DFT results

Task: estimate the LAK result for H4Hg2N2BrCl (space group No. 25) (biaxial ε∥ = +1.2%, (001) plane).
Answer: directional harmonic mean hole mass ⟨1/mh*⟩⁻¹ 0.902 mₑ

Q: What does LDA give for Li2GeI4 (space group I4/mmm)?
A: The directional harmonic mean hole mass ⟨1/mh*⟩⁻¹ is 0.304 mₑ.

Q: What does r²SCAN give for Bi2S3 (space group Pccn)?
A: The directional harmonic mean hole mass ⟨1/mh*⟩⁻¹ is 0.523 mₑ.

Q: What does mBJ give for Tl3TeO3F3 (space group R3)?
A: The directional harmonic mean hole mass ⟨1/mh*⟩⁻¹ is 5.385 mₑ and the median energy of optical transitions is 7.835 eV.

Task: estimate the r2SCAN+D3(BJ) result for C2H6Cl5SeTa (space group No. 36) (biaxial ε∥ = +2%, (001) plane).
Answer: directional harmonic mean hole mass ⟨1/mh*⟩⁻¹ 4.710 mₑ, strain energy 0.763 meV per atom and half-trace of the in-plane stress tensor (compression negative) 0.321 GPa

Q: What does PBEsol give for TiWO5 (space group No. 26) (remark: doubtful)?
A: The directional harmonic mean hole mass ⟨1/mh*⟩⁻¹ is 1.716 mₑ.

Task: estimate the r2SCAN+D3(BJ) result for C9H9ClN2O2 (space group No. 2).
Answer: directional harmonic mean hole mass ⟨1/mh*⟩⁻¹ 2.786 mₑ

Q: What does optPBE-vdW give for BiVO4 (bismuth vanadium tetraoxide) (space group No. 63)?
A: The directional harmonic mean hole mass ⟨1/mh*⟩⁻¹ is 1.783 mₑ and the median energy of optical transitions is 5.679 eV.

Task: estimate the PBEsol result for AuP3O8 (space group No. 12) (remark: doubtful: two programs disagree under PBEsol).
Answer: directional harmonic mean hole mass ⟨1/mh*⟩⁻¹ 5.955 mₑ

Task: estimate the rev-vdW-DF2 result for GaAl2S3 (space group No. 12).
Answer: directional harmonic mean hole mass ⟨1/mh*⟩⁻¹ 1.246 mₑ

Q: What does PBEsol give for ZnC2N2S2 (space group No. 15)?
A: The directional harmonic mean hole mass ⟨1/mh*⟩⁻¹ is 1.300 mₑ.

Task: estimate the LDA result for ferroelectric lithium metaniobate (space group No. 161) (remark: doubtful).
Answer: directional harmonic mean hole mass ⟨1/mh*⟩⁻¹ 1.840 mₑ

Task: estimate the r²SCAN result for Ag2BiScSe4 (space group No. 38).
Answer: directional harmonic mean hole mass ⟨1/mh*⟩⁻¹ 0.985 mₑ and median energy of optical transitions 3.782 eV

Task: estimate the rVV10 result for C10H11NTe (space group No. 2) (at p = 4 GPa) (remark: doubtful).
Answer: directional harmonic mean hole mass ⟨1/mh*⟩⁻¹ 1.610 mₑ

Task: estimate the MVS result for CdTe (cadmium(II) telluride) (space group No. 136) (+1.12% shear, axes [001] and [110]).
Answer: directional harmonic mean hole mass ⟨1/mh*⟩⁻¹ 0.420 mₑ
Experiment gives unstrained CdTe (F-43m) a hole mass of 0.63 m_e.

Q: What does r²SCAN give for HfTi2Pd4Sb4 (space group No. 40) (remark: doubtful)?
A: The directional harmonic mean hole mass ⟨1/mh*⟩⁻¹ is 0.577 mₑ.

Task: estimate the r2SCAN+rVV10 result for Si4H8N2S2 (space group No. 15).
Answer: directional harmonic mean hole mass ⟨1/mh*⟩⁻¹ 4.151 mₑ, polycrystalline shear modulus in the Voigt-Reuss-Hill approximation 5.67 GPa, Young's modulus (Voigt–Reuss–Hill average) 14.33 GPa and polycrystalline Poisson's ratio ν (Hill average) 0.264

Task: estimate the GLLB-SC result for Hf2TiSiO8 (space group No. 10) (at p = 9 GPa).
Answer: directional harmonic mean hole mass ⟨1/mh*⟩⁻¹ 1.785 mₑ

Task: estimate the r²SCAN result for CuIrSnSe4 (space group No. 74).
Answer: directional harmonic mean hole mass ⟨1/mh*⟩⁻¹ 0.619 mₑ

Task: estimate the r2SCAN+D3(BJ) result for C4H12Ag2N4O8Pt (space group No. 14) (at p = 2 GPa) (remark: doubtful).
Answer: directional harmonic mean hole mass ⟨1/mh*⟩⁻¹ 0.890 mₑ

Q: What does EV93 give for Zn2HgTe3 (space group P1) (remark: doubtful)?
A: The directional harmonic mean hole mass ⟨1/mh*⟩⁻¹ is 0.344 mₑ.

Task: estimate the PBEsol result for CaH2F4 (space group Fddd).
Answer: directional harmonic mean hole mass ⟨1/mh*⟩⁻¹ 4.258 mₑ, polycrystalline shear modulus in the Voigt-Reuss-Hill approximation 24.36 GPa, Young's modulus (Voigt–Reuss–Hill average) 64.30 GPa, polycrystalline Poisson's ratio ν (Hill average) 0.320 and polycrystalline longitudinal sound velocity 5.884 km/s

Task: estimate the PBEsol+D3(BJ) result for Li2HgSiSe4 (space group Ama2) (remark: doubtful).
Answer: directional harmonic mean hole mass ⟨1/mh*⟩⁻¹ 0.718 mₑ

Q: What does mBJ give for chalcopyrite-type CuPN2 (remark: doubtful)?
A: The directional harmonic mean hole mass ⟨1/mh*⟩⁻¹ is 3.123 mₑ.